wurtzite InSb, Cmc21 symmetry before relaxation | PBE+D4 | total energy per atom referenced to the wurtzite (B4) structure 0.00 meV atom⁻¹
In1 N1 in F-43m | PET-OMat-S (machine-learned potential) | total energy per atom referenced to the wurtzite (B4) structure 5.49 meV atom⁻¹
6H-ZnS, P63mc (form 1) before relaxation | r²SCAN | total energy per atom referenced to the wurtzite (B4) structure -1.81 meV atom⁻¹
zinc-blende GaSb in F-43m | LDA (VWN) (remark: doubtful: it includes the strain energy of another functional's geometry) | total energy per atom referenced to the wurtzite (B4) structure -12.28 meV atom⁻¹